r²SCAN+rVV10 on rescaled r²SCAN geometries gives the Nᵢ defect in Ag (#225) (minimum-energy position, CN = 6 (N–Ag), via dissociation of NH₃ into dissolved N and free H₂) (remark: the same calculation in r2SCAN missed its lab check on heats of solution) a solution energy without ZPE correction of 4.05 eV and a ZPE-corrected solution energy (ZPE from r2SCAN) of 3.60 eV.